orthorhombic Mo7Ti [No. 65], (100) in-plane biaxial strain of -3%, no out-of-plane cell relaxation
functional: GGA-PBEsol
density of states within about 0.2 eV of the Fermi energy: 0.655 states/eV per atom
strain energy per atom: 57.15 meV per atom
half-trace of the in-plane stress tensor (compression negative): -20.57 GPa

trigonal AlIn2CuO5 [No. 156]
functional: r2SCAN+rVV10
density of states within about 0.2 eV of the Fermi energy: 0.267 states/eV per atom

cubic Cu6Ti2B [No. 225]
functional: BEEF-vdW
density of states within about 0.2 eV of the Fermi energy: 1.257 states/eV per atom

Cs4PtO4 [C2/m], -3% biaxial strain in the (001) plane
functional: r²SCAN
density of states within about 0.2 eV of the Fermi energy: 1.124 states/eV per atom
strain energy per atom: 10.56 meV per atom
half-trace of the in-plane stress tensor (compression negative): -2.390 GPa

tetragonal Mo3Zr4 [No. 139]
functional: r²SCAN
density of states within about 0.2 eV of the Fermi energy: 1.303 states/eV per atom

Hf2PdSb3 [P-4m2]
functional: HSE12s
density of states within about 0.2 eV of the Fermi energy: 0.341 states/eV per atom

SnPdTe3Se [P3m1]
functional: HSE
density of states within about 0.2 eV of the Fermi energy: 0.328 states/eV per atom

trigonal CoIrRu [No. 156]
functional: GGA-PBEsol
density of states within about 0.2 eV of the Fermi energy: 1.057 states/eV per atom
spin polarisation in the vicinity of the Fermi level: -0.18 %
maximum local spin moment: 1.535 Bohr magnetons

La4PSe3 [I4/mmm], +2.25% biaxial strain in the (001) plane, other dimensions held
functional: r²SCAN
density of states within about 0.2 eV of the Fermi energy: 0.520 states/eV per atom
strain energy per atom: 16.68 meV per atom
half-trace of the in-plane stress tensor (compression negative): 3.886 GPa

monoclinic V2Nb2Si3 [No. 12]
functional: HSE
density of states within about 0.2 eV of the Fermi energy: 0.465 states/eV per atom
G_VRH: 78.00 GPa
Young's modulus E in the Hill approximation: 206.3 GPa
ν_VRH: 0.323
polycrystalline longitudinal elastic wave velocity vl: 6.964 km s⁻¹
polycrystalline transverse sound velocity: 3.564 km s⁻¹

orthorhombic AuSrGe2 [No. 63], (001) plane strained biaxially by -1%
functional: BLYP
density of states within about 0.2 eV of the Fermi energy: 0.391 states/eV per atom

rhombohedral ZrScP2 [No. 166]
functional: optB88-vdW
density of states within about 0.2 eV of the Fermi energy: 0.403 states/eV per atom
average band velocity magnitude at EF: 5.943 10⁵ m/s